First-principles data

When Cd substituting for Al in Y4AlS3 (Cmmm) (1 in 4) is calculated with r2SCAN, the ΔE_sub is 0.4 eV.
We ran r2SCAN on Ga substituting for Si (8-fold site) in LaRh6Si4 (P-6m2) (1 in 12) and found that its unit-cell edge length a is 7.016 Å, its cell parameter along the c axis is 3.819 Å, its avg. dopant–NN distance (8 neighbors) is 2.586 Å and its ΔV/V (per-atom volumes) is 0.551 %.
When Co4NiIn5(110) (P4/mmm, No. 123) (4.4 Å thick film) is calculated with r2SCAN, the density of states within about 0.2 eV of the Fermi energy is 0.532 states/eV per atom, the spin polarization near the Fermi level is -32.70 % and the largest on-site spin moment is 1.897 μ_B.
When Np2Pt2In(100) (P4/mbm, No. 127) (3.8 Å thick film) is calculated with r2SCAN, the work function Φ is 3.4 eV.